First-principles data

compound	symmetry	case	functional	²⁷Al quadrupolar coupling constant [MHz]	net unpaired spin inside the atomic Voronoi polyhedron [electrons]
alpha-Al2O3	R-3c	Fe on Al's site, charge -2, spin 3/2, about C3 symmetry, nucleus: Al with 6 O at 1.80 to 2.09 Å, 2.76 Å from the atom with the most spin, mean of 3 alike	PBEsol on HSE06 geometries	-3.05	0.000